Calculated properties

At the optB88-vdW//rev-vdW-DF2 level, the reaction 1/2 [RuCl2(CO)3]2(g) + 1/3 B2H6(g) → Ru(s) + 2/3 BCl3(g) + 3 CO(g) + H2(g) (remark: this method missed its lab check, putting depositions too far uphill) shows a reaction energy from total electronic energies of 2.29 eV, a free energy change of the reaction at 200 °C, 1 bar of each gas of -0.60 eV, a free energy change of the reaction at 300 °C, 1 bar of each gas of -1.14 eV and a free energy change of the reaction at 400 °C, 1 bar of each gas of -1.66 eV.
According to r2SCAN+rVV10//rev-vdW-DF2, the reaction RhH(PF3)4(g) + 23/2 CH3CH(CH3)OH(g) → Rh(s) + 23/2 CH3C(CH3)O(g) + 4 PH3(g) + 12 HF(g) (remark: this method missed its lab check, putting depositions too far uphill) has a reaction energy from total electronic energies of 18.22 eV, a free energy change of the reaction at 200 °C, 1 bar of each gas of 4.58 eV, a free energy change of the reaction at 300 °C, 1 bar of each gas of 2.17 eV and a free energy change of the reaction at 400 °C, 1 bar of each gas of -0.25 eV.
At the rev-vdW-DF2 level, the reaction Ni(CH2CHCH2)Cp(g) + 2 SiH3N(CH3)2(g) → NiSi2(s) + 2 CH3NCH2(g) + 4 C2H2(g) + 5 H2(g) (remark: this method missed its lab check, putting depositions too far uphill) shows a reaction energy from total electronic energies of 9.74 eV, a free energy change of the reaction at 200 °C, 1 bar of each gas of 3.51 eV, a free energy change of the reaction at 300 °C, 1 bar of each gas of 2.42 eV and a free energy change of the reaction at 400 °C, 1 bar of each gas of 1.31 eV.
At the RPBE//rev-vdW-DF2 level, the reaction Ru(C6H6)(chd)(g) + Al(CH3)3(g) → RuAl(s) + chd(g) + 25/21 C6H6(g) + 3/14 H2(g) + 13/7 CH4(g) (chd: 1,3-cyclohexadiene) (remark: this method missed its lab check, putting depositions too far uphill) shows a reaction energy from total electronic energies of -3.11 eV, a free energy change of the reaction at 200 °C, 1 bar of each gas of -4.27 eV, a free energy change of the reaction at 300 °C, 1 bar of each gas of -4.51 eV and a free energy change of the reaction at 400 °C, 1 bar of each gas of -4.73 eV.
According to optB88-vdW//rev-vdW-DF2, Mo(s) formation from MoO₂F₂(g) and 3 H₂(g) with 2 H₂O(g) and 2 HF(g) as by-products (remark: this method missed its lab check, putting depositions too far uphill) has a reaction energy from total electronic energies of 0.78 eV, a free energy change of the reaction at 200 °C, 1 bar of each gas of 1.12 eV, a free energy change of the reaction at 300 °C, 1 bar of each gas of 1.08 eV and a free energy change of the reaction at 400 °C, 1 bar of each gas of 1.06 eV.
At the RPBE//rev-vdW-DF2 level, the reaction Ru(acac)2(CO)2(g) + 4 Al(CH3)2Cl(g) + H2(g) → RuAl2(s) + 2 Al(CH3)Cl2(g) + 2 CH3CCC(CH3)O(g) + 2 CO(g) + 6 CH3(g) + 2 H2O(g) (acac: acetylacetonate) (remark: this method missed its lab check, putting depositions too far uphill) shows a reaction energy from total electronic energies of 13.07 eV, a free energy change of the reaction at 200 °C, 1 bar of each gas of 6.51 eV, a free energy change of the reaction at 300 °C, 1 bar of each gas of 5.29 eV and a free energy change of the reaction at 400 °C, 1 bar of each gas of 4.07 eV.
At the optB88-vdW//rev-vdW-DF2 level, the reaction Ir(EtCp)(cod)(g) → Ir(s) + 39/4 C(s) + 21/4 CH4(g) (cod: 1,5-cyclooctadiene) (remark: this method missed its lab check, putting depositions too far uphill) shows a reaction energy from total electronic energies of -5.98 eV, a free energy change of the reaction at 200 °C, 1 bar of each gas of -9.04 eV, a free energy change of the reaction at 300 °C, 1 bar of each gas of -9.61 eV and a free energy change of the reaction at 400 °C, 1 bar of each gas of -10.15 eV.
According to r2SCAN+rVV10//rev-vdW-DF2, the reaction Sc(N(CH3)2)3(g) + 3 [Al(CH3)2Cl]2(g) + 3 H2(g) → Al3Sc(s) + 3 Al(CH3)Cl2(g) + 3 HCN(g) + 12 CH4(g) (remark: this method missed its lab check, putting depositions too far uphill) has a reaction energy from total electronic energies of 1.59 eV, a free energy change of the reaction at 200 °C, 1 bar of each gas of -5.50 eV, a free energy change of the reaction at 300 °C, 1 bar of each gas of -6.93 eV and a free energy change of the reaction at 400 °C, 1 bar of each gas of -8.32 eV.
At the RPBE//rev-vdW-DF2 level, the reaction RhH(PF3)4(g) + 2 SiH2I2(g) → RhSi(s) + SiI4(g) + 4 PF3(g) + 5/2 H2(g) (remark: this method missed its lab check, putting depositions too far uphill) shows a reaction energy from total electronic energies of 0.09 eV, a free energy change of the reaction at 200 °C, 1 bar of each gas of -3.07 eV, a free energy change of the reaction at 300 °C, 1 bar of each gas of -3.66 eV and a free energy change of the reaction at 400 °C, 1 bar of each gas of -4.25 eV.
According to rev-vdW-DF2, the reaction 3 MoOCl4(g) + SiCl4(g) + 11 H2(g) → Mo3Si(s) + 16 HCl(g) + 3 H2O(g) (remark: this method missed its lab check, putting depositions too far uphill) has a reaction energy from total electronic energies of 4.10 eV, a free energy change of the reaction at 200 °C, 1 bar of each gas of 1.39 eV, a free energy change of the reaction at 300 °C, 1 bar of each gas of 0.71 eV and a free energy change of the reaction at 400 °C, 1 bar of each gas of 0.05 eV.
At the optB88-vdW//rev-vdW-DF2 level, the reaction Ta(CH3O)5(g) + 2 SiH2Cl2(g) → TaSi2(s) + 5 CO(g) + 15/2 H2(g) + 4 HCl(g) (remark: this method missed its lab check, putting depositions too far uphill) shows a reaction energy from total electronic energies of 13.58 eV, a free energy change of the reaction at 200 °C, 1 bar of each gas of 3.42 eV, a free energy change of the reaction at 300 °C, 1 bar of each gas of 1.70 eV and a free energy change of the reaction at 400 °C, 1 bar of each gas of -0.02 eV.
At the rev-vdW-DF2 level, the reaction 15/2 Mo3Si(s) + Mo(N(CH3)2)4(g) → 3/2 Mo5Si3(s) + Si3N4(s) + 8 Mo2C(s) + 12 H2(g) (remark: this method missed its lab check, putting depositions too far uphill) shows a reaction energy from total electronic energies of -5.75 eV, a free energy change of the reaction at 200 °C, 1 bar of each gas of -14.14 eV, a free energy change of the reaction at 300 °C, 1 bar of each gas of -15.34 eV and a free energy change of the reaction at 400 °C, 1 bar of each gas of -16.57 eV.
At the rev-vdW-DF2 level, the reaction Ti(CH3)2Cp2(g) + Si2Cl6(g) + 7 H2(g) → TiSi2(s) + 6 C2H4(g) + 6 HCl(g) (remark: this method missed its lab check, putting depositions too far uphill) shows a reaction energy from total electronic energies of 5.34 eV, a free energy change of the reaction at 200 °C, 1 bar of each gas of 2.87 eV, a free energy change of the reaction at 300 °C, 1 bar of each gas of 2.26 eV and a free energy change of the reaction at 400 °C, 1 bar of each gas of 1.68 eV.
At the r2SCAN+rVV10//rev-vdW-DF2 level, the reaction 2 Co(CH2CHCH2)(CO)3(g) + 9 AlH3(N(CH3)3)(g) → Co2Al9(s) + 9 N(CH3)3(g) + 2 CH3CHCH2(g) + 6 CO(g) + 25/2 H2(g) (remark: this method missed its lab check, putting depositions too far uphill) shows a reaction energy from total electronic energies of 1.08 eV, a free energy change of the reaction at 200 °C, 1 bar of each gas of -10.72 eV, a free energy change of the reaction at 300 °C, 1 bar of each gas of -13.01 eV and a free energy change of the reaction at 400 °C, 1 bar of each gas of -15.31 eV.
At the rev-vdW-DF2 level, the reaction 21 NiSi(s) + NiCp2(g) → 11 Ni2Si(s) + 10 SiC(s) + 5 H2(g) (remark: this method missed its lab check, putting depositions too far uphill) shows a reaction energy from total electronic energies of -5.18 eV, a free energy change of the reaction at 200 °C, 1 bar of each gas of -7.86 eV, a free energy change of the reaction at 300 °C, 1 bar of each gas of -8.22 eV and a free energy change of the reaction at 400 °C, 1 bar of each gas of -8.56 eV.
According to r2SCAN+rVV10//rev-vdW-DF2, the reaction TiBr4(g) + 13/2 [Al(CH3)2Cl]2(g) + 13/2 H2(g) → Al3Ti(s) + 26/3 Al(CH3)3(g) + 4/3 AlBr3(g) + 13 HCl(g) (remark: this method missed its lab check, putting depositions too far uphill) has a reaction energy from total electronic energies of 24.55 eV, a free energy change of the reaction at 200 °C, 1 bar of each gas of 16.95 eV, a free energy change of the reaction at 300 °C, 1 bar of each gas of 15.46 eV and a free energy change of the reaction at 400 °C, 1 bar of each gas of 14.01 eV.
According to RPBE//rev-vdW-DF2, the reaction Ni(EtCp)2(g) + Al(CH3)3(g) → NiAl(s) + 2 cyclo[C(CHCH3)CHCHCHCH](g) + 3/8 CH3CCH(g) + H2(g) + 15/8 CH4(g) (remark: this method missed its lab check, putting depositions too far uphill) has a reaction energy from total electronic energies of -0.46 eV, a free energy change of the reaction at 200 °C, 1 bar of each gas of -2.60 eV, a free energy change of the reaction at 300 °C, 1 bar of each gas of -2.99 eV and a free energy change of the reaction at 400 °C, 1 bar of each gas of -3.38 eV.
At the optB88-vdW//rev-vdW-DF2 level, the reaction Co(EtCp)2(g) + 4 SiH3Cl(g) → CoSi2(s) + 2 cyclo[C(CHCH3)CHCHCHCH](g) + 2 SiCl2(g) + 7 H2(g) (remark: this method missed its lab check, putting depositions too far uphill) shows a reaction energy from total electronic energies of 3.12 eV, a free energy change of the reaction at 200 °C, 1 bar of each gas of -1.07 eV, a free energy change of the reaction at 300 °C, 1 bar of each gas of -1.82 eV and a free energy change of the reaction at 400 °C, 1 bar of each gas of -2.58 eV.
According to RPBE//rev-vdW-DF2, the reaction 3 Rh(acac)(CO)2(g) + 4 SiH3N(CH3)2(g) → Rh3Si4(s) + 4 CH3NCH2(g) + 3 CH3CCH(g) + 3 CH2CO(g) + 6 CO(g) + 13/2 H2(g) + 3 H2O(g) (acac: acetylacetonate) (remark: this method missed its lab check, putting depositions too far uphill) has a reaction energy from total electronic energies of 11.79 eV, a free energy change of the reaction at 200 °C, 1 bar of each gas of -2.46 eV, a free energy change of the reaction at 300 °C, 1 bar of each gas of -5.07 eV and a free energy change of the reaction at 400 °C, 1 bar of each gas of -7.68 eV.
At the RPBE//rev-vdW-DF2 level, the reaction 2 TaCl5(g) + 13/2 [AlH(CH3)2]2(g) → Ta2Al(s) + 5 Al(CH3)3(g) + 4 Al(CH3)2Cl(g) + 3 Al(CH3)Cl2(g) + 13/2 H2(g) (remark: this method missed its lab check, putting depositions too far uphill) shows a reaction energy from total electronic energies of -0.77 eV, a free energy change of the reaction at 200 °C, 1 bar of each gas of -8.36 eV, a free energy change of the reaction at 300 °C, 1 bar of each gas of -9.82 eV and a free energy change of the reaction at 400 °C, 1 bar of each gas of -11.29 eV.
At the optB88-vdW//rev-vdW-DF2 level, the reaction 11 Al3Ti(s) + Ti(CH3CH(CH3)O)4(g) → 4/3 Al2O3(s) + 12 TiC(s) + 91/3 Al(s) + 14 H2(g) (remark: this method missed its lab check, putting depositions too far uphill) shows a reaction energy from total electronic energies of -9.65 eV, a free energy change of the reaction at 200 °C, 1 bar of each gas of -20.14 eV, a free energy change of the reaction at 300 °C, 1 bar of each gas of -21.63 eV and a free energy change of the reaction at 400 °C, 1 bar of each gas of -23.14 eV.
At the rev-vdW-DF2 level, the reaction Ru(acac)3(g) + 15 SiHCl3(g) → RuSi(s) + 15/2 SiCl4(g) + 13/2 SiCl2(g) + 15/2 C2H2(g) + 7/2 H2(g) + 2 HCl(g) + 6 H2O(g) (acac: acetylacetonate) (remark: this method missed its lab check, putting depositions too far uphill) shows a reaction energy from total electronic energies of 26.64 eV, a free energy change of the reaction at 200 °C, 1 bar of each gas of 13.47 eV, a free energy change of the reaction at 300 °C, 1 bar of each gas of 10.95 eV and a free energy change of the reaction at 400 °C, 1 bar of each gas of 8.44 eV.
According to rev-vdW-DF2, the reaction Rh(acac)(CO)2(g) → Rh(s) + 13/4 C(s) + 2 CO2(g) + 7/4 CH4(g) (acac: acetylacetonate) (remark: this method missed its lab check, putting depositions too far uphill) has a reaction energy from total electronic energies of -2.56 eV, a free energy change of the reaction at 200 °C, 1 bar of each gas of -4.16 eV, a free energy change of the reaction at 300 °C, 1 bar of each gas of -4.47 eV and a free energy change of the reaction at 400 °C, 1 bar of each gas of -4.76 eV.
At the RPBE//rev-vdW-DF2 level, the net ALD reaction W(C₆H₆)₂(g) + 2/3 Si₃H₈(g) → WSi₂(s) + 8/3 H₂(g) + 2 C₆H₆(g) (remark: this method missed its lab check, putting depositions too far uphill) shows a reaction energy from total electronic energies of -3.96 eV, a free energy change of the reaction at 200 °C, 1 bar of each gas of -5.63 eV, a free energy change of the reaction at 300 °C, 1 bar of each gas of -5.96 eV and a free energy change of the reaction at 400 °C, 1 bar of each gas of -6.29 eV.